Calculated properties

Task: estimate the PBE0-D3(BJ)//ωB97X-D3(BJ) result for the gas-phase reaction between MoO2F2 and CH4 yielding the addition product Mo(CH3O)(OH)F2 (remark: not checked against measurements).
Answer: reaction enthalpy at 298 K 139.1 kJ/mol

Q: What does r²SCAN+rVV10 give for wurtzite AlN with Be on 2.08% of the cation sites and O on 2.08% of the anion sites (stress-free, one quasi-random Al47BeN47O cell) (remark: not checked against measurements)?
A: The lattice constant a is 3.101 Å and the lattice constant c is 4.961 Å.

Task: estimate the CCSD(T)//ωB97X-D3(BJ) result for gaseous InMe2(NCO) (name: (isocyanato)dimethylindium) (remark: not checked against measurements).
Answer: vertical ionization energy 9.75 eV, adiabatic ionization energy 9.05 eV, adiabatic electron affinity 1.02 eV and anion vertical detachment energy 1.93 eV

Q: What does harmonic transition-state theory on optB88-vdW//rev-vdW-DF2 give for HCOOH(ads) → COOH(ads) + H(ads) on Mo(110) at a Br precoverage of 5.3 nm⁻² (cell cross-section 1.12 nm^2) (remark: the same calculation in rev-vdW-DF2 missed its lab check on clean surfaces' barriers; the barrier may be too high, as the path starts above the reactants' lowest state; the layer rearranges into a higher form than its reference, and a lower one may exist; any barrier to entering the layer is left out)?
A: The log10 of the reaction probability per collision from the gas (300 °C, if the layer doesn't block it) is 0.0.